| Formula | Space group | Theory | Result |
|---|---|---|---|
| Tl2CrO4 (dithallium chromate) | C2/m | DFT (r2SCAN) | Tl 6s orbital occupancy per atom 1.8; VBM-referenced center of mass of the occupied Tl 6s partial DOS -2.66 eV; Tl 6p orbital occupancy per atom 0.5; VBM-referenced center of mass of the occupied Tl 6p partial DOS -3.23 eV; Cr 3d orbital occupancy per atom 3.9; VBM-referenced center of mass of the occupied Cr 3d partial DOS -3.97 eV |
| ordered ZrZnIn0.5Ga0.5 | P-6m2 | DFT (r2SCAN) | ε′(633 nm) 4.0; imaginary part of the dielectric function at 633 nm 19 |
| Ca2YPt2 | P4/mbm | DFT (r2SCAN) | Ca-3d N(E_F) per eV per Ca atom 0.38; Y-4d N(E_F) per eV per Y atom 1.07; Pt-5d N(E_F) per eV per Pt atom 0.20 |
| RhBiSe | P213 | DFT (r2SCAN) | shortest Rh–Se bond length 2.56 angstrom; shortest Bi–Rh bond length 2.70 angstrom |
| Re4ThSi2 | Pnnm | DFT (r2SCAN) | reflectance at 450 nm 53 %; reflectance at 550 nm 50 %; reflectance at 633 nm 49 %; reflectance at 650 nm 50 % |
| Ti3Rh2Au3 | P-62m | DFT (r2SCAN) | spectral position of the reflectivity minimum 420 nm; reflectance at the dip 49 % |
| IrTiLi4O6 | C2 | DFT (r2SCAN) | mean atoms-in-molecules (AIM) basin volume for Li 2.9 Å^3; mean atoms-in-molecules (AIM) basin volume for Ti 6.8 Å^3; mean atoms-in-molecules (AIM) basin volume for Ir 12.0 Å^3; mean atoms-in-molecules (AIM) basin volume for O 12.7 Å^3 |
| Co5La12Sb | Immm | DFT (r2SCAN) | EFG tensor eigenvalue V_zz for Sb -5.26 ×10²¹ V/m²; Sb quadrupolar asymmetry parameter η_Q 0.03; absolute value of the nuclear quadrupole coupling constant of antimony 69.1 MHz; highest Sb NQR frequency 20.7 MHz |
| Zr2AgTeO8 | C2/m | hybrid DFT (HSE06) | magnitude of the largest Ag magnetic moment within atomic spheres 0.53 μ_B |
| normal spinel magnesium indate | - | DFT (r2SCAN) | conduction-band effective mass 0.28 m0 |
| In5Ru2La4 | P2/m | DFT (r2SCAN) | ε′(633 nm) -6.5; imaginary part of the dielectric function at 633 nm 18 |
| SnHCl3 | P21/c | r2SCAN+rVV10 | VBM-referenced center of mass of the occupied Cl 3p partial DOS -2.34 eV |